At the DFT-r2SCAN level, AlNiTa (space group #38) shows an enthalpy of formation of -0.46 eV per atom.